We ran transition-state theory on optB88-vdW//r2SCAN+rVV10 on the reaction N-H* + HfCp2Me2 → N-Hf(C5H5)2Me* + CH4 (HfCp2Me2 = bis(cyclopentadienyl)dimethylhafnium) on NH2/NH3-terminated AlN(0001), with NH2 on 3/4 and NH3 on 1/4 of the topmost Al atoms (1.00 nm² surface unit cell, gas-phase pressure of 10 Pa) (remark: r2SCAN+rVV10 missed its lab check on sticking probabilities; a higher saddle may lie on the way; an approximate top, which may be no true saddle; the polar slab has an unscreened field; the saddle may be that of another motion; with estimated vibrations) and found that its log10 of the net turnover frequency in s⁻¹ at 150 °C, neglecting competing reactions is -19.2, its log10 of the net turnover frequency in s⁻¹ at 250 °C, neglecting competing reactions is -15.8, its log10 of the net turnover frequency in s⁻¹ at 350 °C, neglecting competing reactions is -13.5 and its log10 of the net turnover frequency in s⁻¹ at 450 °C, neglecting competing reactions is -11.8.